We ran DFT (PBEsol) on tetragonal PdNiGe (P4/nmm) (+1% [001] uniaxial strain) and found that its resistivity from phonons at 300 K (in the basal plane) is 12.16 μΩ cm, its resistivity from phonons at 300 K (along c) is 12.68 μΩ cm, its electron-phonon coupling constant λ is 0.124 and its electrons' mean free path at 300 K is 25.59 nm.